Computed values

[MACE-MPA-0 (machine-learned potential)] SnO2 (P6_222, no. 180): energy difference ΔE with respect to the Fddd phase = -2.06 meV atom⁻¹
[PET-MAD-S 1.6 (machine-learned potential)] TiGe2 (Immm) (remark: doubtful: it relaxed to a cell whose proportions differ from the given one's by over 8%): energy difference ΔE with respect to the Fddd phase = 203.8 meV atom⁻¹